Formula  Symmetry  Case  Theory  Remark  Result
polar orthorhombic (Pca21) ZrO2 with Lu on 12.5% of the cation sites and Nb on 12.5% of the cation sites  -  stress-free, one quasi-random Zr24Lu4Nb4O64 cell, single domain, axis 1 the long one and 3 along the polarization as counted from fluorite  hybrid DFT (HSE06)  not checked against measurements  elastic constant C11 276 GPa; elastic constant C22 370 GPa; elastic constant C33 369 GPa; elastic constant C23 115 GPa; elastic constant C13 71 GPa; elastic constant C12 97 GPa
EtSH adsorbed on bare Ti(0001)  -  coverage 0.84 per nm², reacted: split into C2H5S (on Ti) and H (on Ti), 1 S-H bond opened  vdW-DF2  the same calculation in r2SCAN+rVV10 missed its lab check; other products may be lower  reactive adsorption energy from the gas (negative if exothermic) -3.54 eV
Si on Ti's site in a stack of amorphous HfO2 between TiN(001) electrodes with 5.2 more O per nm²  -  interface 1, 0.9 Å from the electrode's outermost plane, site bonded to 5 N and 1 O, 8.6×10¹³ /cm²  hybrid DFT (HSE06)  one site in one model; the defect moves or rebonds away from this site; includes another atom's leaving its site; a hybrid's energy for a metal is a doubtful reference; not checked against measurements  formation energy at the electrode's Fermi level (against Si and hcp Ti) 1.23 eV
gas-phase EI fragmentation pathway RhBr(CO)3 + e⁻ → [RhBr(CO)2]⁺ + CO + 2e⁻  -  -  B2GP-PLYP-D3(BJ)//ωB97X-D3(BJ)  not checked against measurements  thermochemical threshold energy at 0 K 10.88 eV
an O vacancy holding two H in amorphous In-Ga-Zn oxide (In:Ga:Zn = 4:1:1)  -  mean over sites  DD-PBE0  a learned potential made the glass; not checked against measurements  reaction energy per H of filling the vacancy from H2 gas (negative if favourable) (charge +2 when empty and 0 when filled, Fermi level at the conduction band minimum) 0.30 eV
the aqueous equilibrium [Al(OH)(H2O)5]²⁺ ⇌ [Al(OH)2(H2O)3]⁺ + H2O + H⁺  -  -  PBE0-D3(BJ)/SMD//B3LYP-D4 with no outer waters and a literature proton hydration energy  the same calculation in ωB97M-V/SMD missed its lab check; the method's mean absolute error on like measurements is 4.1 log units  pKa at 25 °C 1.1
amorphous SiO2 with 4.1×10¹⁴ OH/cm²  -  reaction O-H* + Ta(NMe2)5 → O-Ta(NMe2)4* + HNMe2 (Ta(NMe2)5 = pentakis(dimethylamido)tantalum) at a full inhibitor layer of acetic acid (bound by AcOH + OH* → C2H3O2* + H2O; 3.4 per nm²), less one molecule per cell,, 1.45 nm² supercell, gas pressure 10 Pa  transition-state theory on ωB97M-V//r2SCAN+rVV10  not checked against measurements; from a constrained structure, not a true saddle; one patch of a glass that a learned potential made; the slab has a lower form; with estimated vibrations  Arrhenius activation energy of the reaction from the adsorbed state (250 °C) 0.20 eV; log10 of the rate constant of the reaction from the adsorbed state in s⁻¹ (250 °C) 10.8; log10 of the reaction probability per collision (250 °C) -3.1
wurtzite-structure ZnO with 4.17% cation-site occupancy by indium and 2.08% charge-compensating metal-site vacancies  -  unstressed, one Zn45In2O48 SQS, +P to −P along the lowest unconstrained path located, 48 f.u. switched  HSE06 on r2SCAN+rVV10 geometries  not checked against measurements  switching barrier 40.7 meV per formula unit
the aqueous cleavage of the Si-O bond of Si(OH)3-OSi(OH)F2 (a cluster model of SiO2) by HF with H3O⁺  -  3 further explicit waters, etchant at 1 mol/L, its parts already together, associative path  LC-ωPBE-D3(BJ)/SMD//B3LYP-D4  this method missed its lab check; in ωB97M-V/SMD it lies below a neighboring minimum, so is no barrier from that side  Gibbs energy of the second transition state relative to the separated reactants (H transfer, 25 °C) 28.2 kJ/mol
atomic F adsorbed on Ir(111) precovered with 2.9 I per nm²  -  1.03 nm² cell  rev-vdW-DF2  -  shortest bond from adsorbate F to surface Ir 2.00 Å
pair of neutral Mo and Ta atoms in vacuum  -  zero of energy at infinitely separated atoms, lowest electronic state obtained  scalar-relativistic PBE0  not checked against measurements; lacks spin-orbit coupling, which matters here  interaction energy (1.8 Å apart) -1.343 eV; interaction energy (2 Å apart) -2.960 eV
the reaction AlH3(N(CH3)3)* → AlH2(N(CH3)3)* + H* on Al/Ni-terminated NiAl(110) precovered with 8.5 CO per nm²  -  0.94 nm² cell  RPBE//rev-vdW-DF2  the saddle has no imaginary mode on a rigid slab; the layer rearranges into a higher form than its reference, and a lower one may exist  energy of the transition state relative to the gas-phase reactant 1.24 eV; energy of the transition state less that on the clean surface, both relative to the gas 2.19 eV
FE KNbO3 (tetragonal, P4mm, (001) orientation) contacted on both sides by TiN(001) electrodes shorted together  -  17 cation planes thick, ending in KO, rock-salt TiN strained to fit the film, abrupt single-domain model, polarity named as it started, planes counted from the interface that the polarization points away from  r2SCAN+rVV10  not checked against measurements; the electrode is strained by up to 6.0%; the film lost most of its polarization as it relaxed  mean cation Bader charge in cation plane 1 0.80 e; mean cation Bader charge in cation plane 2 2.77 e; mean cation Bader charge in cation plane 3 0.83 e; mean cation Bader charge in cation plane 4 2.82 e; mean cation Bader charge in cation plane 5 0.83 e; mean cation Bader charge in cation plane 6 2.82 e
HfF4 (100) with one HfF4 unit added  -  reaction Hf* + 4 F* + H(Me2amd)(g) → HfF3(Me2amd)(g) + HF(g) (Me2amd = N,N'-dimethylacetamidinate) at the added Hf atom (originally bonded to 6 F), 1.52 nm² surface cell  r2SCAN+rVV10  this method missed its lab check on which materials etch  overall reaction energy per atom removed 2.31 eV
Al4La  No. 139  r²SCAN geometry  LAK  -  mean Fermi velocity 7.02 ×10⁵ m/s
SiFI3(ads) → SiI3(ads) + F(ads) on Si-terminated NbSi2(10-12)  -  -  rev-vdW-DF2  this method missed its lab check; the path may rise further; only an estimate, as no saddle converged  activation barrier from the adsorbed reactant 0.32 eV; energy of the transition state relative to the gas-phase reactant -0.44 eV
Mo  Im-3m  free-standing 1.73 nm thick (100) film, 11 atomic layers, 300 K, current along [011]  DFT (r2SCAN)  not checked against measurements  ballistic conductance per width (Fermi level shifted by -0.2 eV) 16.7 G₀/nm; ballistic conductance per width (Fermi level shifted by -0.1 eV) 17.6 G₀/nm; ballistic conductance per width (Fermi level shifted by +0.1 eV) 19.0 G₀/nm; ballistic conductance per width (Fermi level shifted by +0.2 eV) 20.8 G₀/nm
polar orthorhombic (Pca21) HfO2 with Nb on 6.25% of the cation sites and N on 3.12% of the anion sites  -  stress-free, one quasi-random Hf30Nb2O62N2 cell, single domain, axis 1 the long one and 3 along the polarization as counted from fluorite  r2SCAN+rVV10  -  clamped-ion piezoelectric constant e33 0.63 C/m²; internal-strain part of the piezoelectric constant e33 -2.02 C/m²; clamped-ion elastic constant C33 459 GPa
F on O's site in amorphous InGaZnO4 of low density (4.75 g/cm³)  -  mean over sites, Fermi level at the conduction band minimum, against ½F2 and ½O2  hybrid DFT (HSE06)  a learned potential made the glass; not checked against measurements; some of its traps are shallow in r2SCAN, and may ionise in a larger cell  formation energy (charge -1) -0.04 eV
4-layer MoSe2 with AbA BcB CaC BcB stacking  -  anion positions in capital letters, lowest atomic plane first  rev-vdW-DF2 with spin-orbit coupling  not checked against measurements  valence band maximum relative to the vacuum above (at Γ) -5.196 eV; share of the valence band maximum on layer 1 from the bottom 5 %; share of the valence band maximum on layer 2 from the bottom 32 %; share of the valence band maximum on layer 3 from the bottom 50 %; share of the valence band maximum on layer 4 from the bottom 13 %; conduction band minimum relative to the vacuum above (at 0.56 of the way from Γ to K) -4.283 eV
the reaction SiH2* → SiH* + H* on Si-terminated TaSi2(10-12)  -  -  harmonic transition-state theory on r2SCAN+rVV10//rev-vdW-DF2  the same calculation in rev-vdW-DF2 missed its lab check on barriers  log10 of the forward rate constant in s⁻¹ (200 °C) 13.0; log10 of the forward rate constant in s⁻¹ (300 °C) 13.1; log10 of the forward rate constant in s⁻¹ (400 °C) 13.1; log10 of the backward rate constant in s⁻¹ (300 °C, per site at unit coverages) 10.4
reaction Sc(CH3NC(CH3)NCH2)(Me-amd)2* → Sc(Me-amd)2* + CH3NC(CH3)NCH2* on Al/Sc-terminated Al3Sc(111)  -  Me-amd: N,N'-dimethylacetamidinate  RPBE//rev-vdW-DF2  the barrier may be too low, as DFT didn't follow the whole path  activation barrier from the adsorbed reactant 0.47 eV
wurtzite GaN  No. 186  Ni in an interstitial position (Ni(i)), charge +2, spin 1, about C3v symmetry, nucleus: Ni with 6 N at 2.08 to 2.33 Å and 6 Ga at 2.29 to 2.63 Å, part of the defect and with the most spin  r2SCAN on HSE06 geometries  transition-metal guests' couplings missed their lab check; the orbital term is left out, and may be large  axial ⁶¹Ni hyperfine coupling b (A∥ = a + 2b) 3.50 MHz
the aqueous equilibrium [Hf(HO2)(OH)3(H2O)2] ⇌ [Hf(O2)(OH)3(H2O)2]⁻ + H⁺  -  ligand, in any protonation state: peroxide  ωB97M-V/SMD//B3LYP-D4 with no outer waters and a literature proton hydration energy  this method missed its lab check; the method's mean absolute error on like measurements is 4.1 log units  pKa at 25 °C 5.3; standard Gibbs energy of reaction at 25 °C 30.0 kJ/mol